Formula & Space group & Case & Functional & Remark & Result \\
\hline
SnInZn$_8$Cu$_{10}$ & I4/mmm, tetragonal & - & hybrid DFT (HSE06) & - & heat of formation -0.07 eV per atom \\
Al$_4$CdP$_4$Se & R3m, rhombohedral & arsenic on the selenium site (AsSe), sublattice concentration 1/4 & DFT (r2SCAN) & doubtful: the moment doesn't fit the electron count, so bands are partly filled on this k-mesh & total spin moment m$_s$ of the cell 0.778 μ_B; maximum site-projected spin moment 0.254 μ_B \\
Pt$_2$SSe$_2$Te & Pm, monoclinic & arsenic on the tellurium site (AsTe) (site 2 of 2), sublattice concentration 1/4 & r2SCAN+D3(BJ) & - & cell parameter a 5.063 Å; lattice parameter b 3.756 Å; c 13.03 Å; doped-site bond distance d$_{avg}$, averaged over the 3 nearest neighbours 2.500 Å; change in cell volume per atom -3.195 % \\
Zn$_{11}$NiMg & P-1, triclinic & gallium on the zinc site (GaZn) (next to 10 Zn), sublattice concentration 1/22 & DFT (r2SCAN) & - & density of states N(E) averaged over approximately E$_F$ ± 0.4 eV 0.289 states/eV per atom \\
Zr4PtAg & P4/mmm & neutral Ag-on-Zr antisite (14-fold site), 24-atom cell & r2SCAN+SOC & - & density of states N(E) averaged over approximately E$_F$ ± 0.4 eV 0.724 states/eV per atom \\
HgCd$_4$O$_5$ & I4/m, tetragonal & - & SevenNet-0 (machine-learned potential) & - & C$_{44}$ 42.47 GPa; ν$_H$ 0.368; longitudinal acoustic velocity (polycrystalline average) 4.521 km s⁻¹; transverse acoustic velocity v$_T$ in polycrystalline form 2.063 km s⁻¹; Θ$_D$ (elastic) 287.6 K \\
Ti9Al4Ga2 & Cm & - & PET-OMat-S (machine-learned potential) & - & bulk elastic modulus 113 GPa \\
HfN & - & (11-20) film, about 8 Å thick, with Ti for the outermost Hf & DFT (PBEsol) & - & mean NN distance 2.068 Å; out-of-plane distance between the outermost atoms 6.030 Å; shortest interatomic distance between a substituted site and the remainder of the film 1.996 Å \\
TaNb2VN4 & P3m1 & - & DFT (PBEsol) & - & cell parameter a 2.889 Å; c 11.21 Å; crystallographic density D$_x$ 9.712 g cm⁻³; mean NN distance 2.165 Å; shortest nearest-neighbor distance 2.104 Å \\
ZrYN$_2$ & P4/mmm, tetragonal & (1 1 0)-oriented surface, d$_{slab}$ = 4.7 Å & hybrid DFT (HSE06) & doubtful & electron work function 2.38 eV \\
In$_3$Pd$_{12}$Co & P4/mmm, tetragonal & neutral missing palladium atom (VPd) (site 5 of 5), supercell size: 32 atoms & DFT (r2SCAN) & - & density of states N(E) averaged over approximately E$_F$ ± 0.4 eV 0.713 states/eV per atom; spin polarization ratio near the Fermi energy -11.87 %; total spin moment m$_s$ of the cell 6.308 μ_B; maximum site-projected spin moment 2.265 μ_B \\
MoVAs$_4$ & Cm, monoclinic & (0 1 0)-oriented surface, d$_{slab}$ = 4.9 Å & DFT (LDA) & - & electron work function 4.70 eV \\
BaLi$_2$SiTe$_4$ & I-42m, tetragonal & - & r2SCAN+SOC & - & average electron effective mass 0.35 m_0 \\
In$_6$Ag$_3$Ba$_2$ & P31m, trigonal & neutral indium-on-barium antisite defect (InBa), 33-atom cell, μ$_i$ = μ$_i$(pure element) & r2SCAN+SOC & - & E$_{form}$ 2.54 eV \\
Au$_2$Pt & P-3m1, trigonal & (11-20)-oriented surface, d$_{slab}$ = 4.3 Å & GAM & - & density of states N(E) averaged over approximately E$_F$ ± 0.2 eV 0.760 states/eV per atom \\
TaTi$_2$ZrGe$_2$ & P4mm, tetragonal & neutral missing titanium atom (VTi), 24-atom cell, μ$_i$ = μ$_i$(pure element) & DFT (r2SCAN) & - & E$_{form}$ 1.78 eV \\